formula  space group  system  method  remark  result
bare Mo(110)  -  band of the rock of CH3 bonded to O (2 modes per cell) at the reacting site before the step OMe* + H* → MeOH (earlier: MeOH dissociates at a bond to H), 1.1 nm² cell  rev-vdW-DF2  such values missed their lab check in r2SCAN+rVV10  harmonic wavenumber (intensity-weighted mean) 1126 cm-1
cubic Y2O3  Ia-3  N on O's site next to Si on Y's site, charge -2, C1 symmetry, local vibrational mode: the 2nd highest of 3, mainly a stretch of O-Si  HSE06 at r²SCAN's lattice  its lab check passed, but had no case like this  harmonic wavenumber 711 cm-1
hydroxylated (101) face of α-cristobalite SiO₂ with 4.9 OH nm⁻² present as single silanols  -  band of the bend of OH bonded to Si (mixed with the Si-O stretch of OH bonded to Si; motion of the slab's own bonds; the higher in wavenumber of 2 such; one mode per cell) at the reacting site before the step O-HfCl3* + O → O-HfOCl2* + Cl (earlier: HfCl4 binds at O-H and loses Cl as HCl), 1.6 nm² cell  r²SCAN+rVV10  such values missed their lab check in r2SCAN+rVV10  harmonic wavenumber 972 cm-1
InGaZnO₄ (amorphous, surface OH: 6.9 nm⁻²)  -  band of the bend of OH bonded to two Zn (mixed with the twist of SiH2 bonded to two O; torsion of OH bonded to Si; the higher in wavenumber of 2 such; one mode per cell) at the reacting site after the step O-SiH3* + H2O → O-SiH2(OH)* + H2 (earlier: SiH3(NiPr2) binds at O-H and loses NiPr2 as HNiPr2), 1.2 nm² cell  r²SCAN+rVV10  such values missed their lab check in r2SCAN+rVV10; one small patch, and a learned potential made the glass; the product may have lower forms  harmonic wavenumber 796 cm-1; harmonic wavenumber with D in place of H 585 cm-1